formula & symmetry & system & method & remark & result \\
\hline
Bi$_2$O$_2$ClBr & P4mm, #99 & substitutional Cd impurity at the Bi site (Cd$_{Bi}$) (site 2 of 2), site fraction 1/8 & AM05 & doubtful: it includes the strain energy of another functional's geometry & substitution energy 2.07 eV \\
Ga$_8$P$_7$As & Fmm2, #42 & substitutional Cd impurity at the Ga site (Cd$_{Ga}$) (site 4 of 4), site fraction 1/24 & r2SCAN & doubtful & substitution energy 1.48 eV \\
NiAl$_5$ & - & (110) slab, approximately 8 Å thick & HSE06 & - & WF 4.51 eV \\
ZrTi$_2$Nb$_2$N$_5$ (110) & I4mm, #107 & film thickness 4.4 Å & r2SCAN & - & density of states within about 0.2 eV of the Fermi energy 0.569 states/eV per atom \\
BaCa$_3$Se$_4$ & P6$_3$/mmc, #194 & neutral native Ca interstitial (Ca$_{i}$), 48-atom supercell & PBEsol & doubtful & net magnetic moment of the simulation cell (spin only) 0.445 Bohr magnetons; maximum local spin moment 0.030 Bohr magnetons \\
Ir$_8$SiGe$_3$ & Pm, #6 & - & PBEsol & - & formation enthalpy -0.21 eV per atom \\
HfNbMnCo (110) & F-43m, #216 & film thickness 4.3 Å & HSE06 & - & density of states within about 0.2 eV of the Fermi energy 0.423 states/eV per atom; degree of spin polarisation around E$_F$ -37.70 %; maximum local spin moment 3.758 Bohr magnetons \\
LiSrAs (010) & Pnma, #62 & film thickness 9.0 Å & r²SCAN+rVV10 & - & surface energy per unit area 0.84 J/m2 \\
hexagonal-diamond germanium & P6$_3$/mmc, #194 & - & HSE06 & - & theoretical bandgap 0.41 eV \\
Ba$_2$AgAuSb$_2$ & P-6m2, #187 & neutral Au vacancy (V$_{Au}$), 24-atom supercell, referenced to the pure elements & r2SCAN & - & defect formation energy 0.96 eV \\
Au$_3$Cu$_7$ (100) & C2/m, #12 & film thickness 13.3 Å & PBEsol & - & WF 4.79 eV \\
Rb$_4$BeP$_2$ & - & (11-20) slab, ~9 Å thick, indexed on the ordered crystal's axes, outermost Be replaced by Sn & PBEsol & - & theoretical bandgap 0.19 eV \\
PbCdSnTe3 & Imm2 & (010) surface, 6.3 Å film & PBEsol & - & density of states within about 0.2 eV of the Fermi energy 0.070 states/eV per atom \\
ZrPdAs & P31m, #157 & substitutional Bi impurity at the As site (Bi$_{As}$) (next to 3 Pd and 6 Zr), site fraction 1/9 & revTPSS & doubtful: the average over energy may be far from the value at the Fermi level itself, and can even change the other way & density of states within about 0.4 eV of the Fermi energy 0.596 states/eV per atom \\
Ti6GaC & R-3 & (11-20) surface, 11.6 Å film & r2SCAN & - & average nearest-neighbor distance 2.150 angstrom; film thickness measured between the outermost atomic centers 10.64 angstrom; minimum distance between any two atoms 1.988 angstrom \\
PtGaGe (110) & F-43m, #216 & film thickness 4.2 Å & r2SCAN & - & average nearest-neighbor distance 2.508 angstrom; film thickness measured between the outermost atomic centers 2.066 angstrom; minimum distance between any two atoms 2.508 angstrom \\
Pd$_7$CuAs$_2$ (100) & I4/mmm, #139 & film thickness 7.9 Å & r2SCAN & - & average nearest-neighbor distance 2.478 angstrom; film thickness measured between the outermost atomic centers 6.232 angstrom; minimum distance between any two atoms 2.424 angstrom \\
MnNiF$_6$ (11-20) & R-3, #148 & film thickness 4.9 Å & PBEsol & - & maximum local spin moment 2.857 Bohr magnetons \\
PtVSe₄ & - & free-standing 2D crystal & PBEsol & doubtful: the moment doesn't fit the electron count, so bands are partly filled on this k-mesh & maximum local spin moment 0.894 Bohr magnetons \\
CsTlF2 & C2/m & (001) surface, 10.8 Å film & r2SCAN & - & ionization potential (IP) 5.77 eV \\
Mg$_4$IrNiIn$_2$ & P-6m2, #187 & - & PBEsol+DMFT & - & maximum PM-phase persistent d-shell moment 0.035 Bohr magnetons; maximum instantaneous local moment of a d shell 0.903 Bohr magnetons \\
InGaAlAs$_3$ & C2, #5 & neutral Al vacancy (V$_{Al}$) (site 2 of 2), 36-atom supercell, referenced to the pure elements & SCAN+rVV10 & doubtful: it includes the strain energy of another functional's geometry & defect formation energy 4.01 eV \\
YBiV$_2$O$_8$ (100) & I-4m2, #119 & film thickness 3.6 Å & PBEsol & - & electron affinity χ 3.86 eV \\
hexagonal zirconium monoxide (10-10) & - & film thickness 7.6 Å & r2SCAN & - & density of states within about 0.2 eV of the Fermi energy 0.534 states/eV per atom \\
Mn$_2$PAs & Pmn2$_1$, #31 & - & LDA & - & density of states within about 0.4 eV of the Fermi energy 0.597 states/eV per atom; degree of spin polarisation around E$_F$ -36.36 %; maximum local spin moment 1.735 Bohr magnetons \\
Sc$_2$CoSnO$_6$ & R3, #146 & - & PBEsol+DMFT & - & maximum PM-phase persistent d-shell moment 2.874 Bohr magnetons; maximum instantaneous local moment of a d shell 2.900 Bohr magnetons \\
YAuSi & - & (001) slab, with a thickness of about 12 Å, orientation given in the ordered crystal's own axes & WC & - & density of states within about 0.2 eV of the Fermi energy 0.603 states/eV per atom \\
Fe$_3$Si$_4$ & C2/m, #12 & - & r²SCAN+rVV10 & - & magnetic moment 0.74 Bohr magnetons per atom \\
SrWO4 & P2/c & (010) surface, 5.8 Å film & HISS & - & electron affinity χ 1.73 eV \\
ScTi$_2$N$_2$ & Immm, #71 & - & MACE-MPA-0 (machine-learned potential) & - & volume 12.4 Å^3/atom \\
lanthanum dititanate (La$_2$Ti$_2$O$_7$) & C2/m, #12 & neutral Ti vacancy (V$_{Ti}$), 33-atom supercell, referenced to the pure elements & r²SCAN+rVV10 & - & defect formation energy 13.82 eV \\
CsCdInP$_2$ (100) & C2/m, #12 & film thickness 6.8 Å & sX-LDA & - & theoretical E$_g$^dir 1.178 eV \\